Calculated properties

With GGA-PBEsol, we obtain for MgGeNP [P3m1] (+1% uniaxial strain along [11-20]) a m_e* of 0.29 mₑ.
With r²SCAN, we obtain for VTaO₅ [Pm, No. 6] (remark: doubtful) a m_e* of 0.80 mₑ.